## Mg2 S3 Zn1 [Cmc2₁]
r²SCAN+rVV10 results
modulus of rigidity: 24 GPa
E-modulus: 63 GPa

## Ba2 Co4 La2 O11 [Pmmm]
r²SCAN+U results
modulus of rigidity: 73 GPa
E-modulus: 187 GPa

## OsSi2 [Cmce]
r²SCAN results
modulus of rigidity: 135 GPa
E-modulus: 336 GPa

## Ge1 Si3 [P4̄m2]
r²SCAN results
modulus of rigidity: 66 GPa
E-modulus: 160 GPa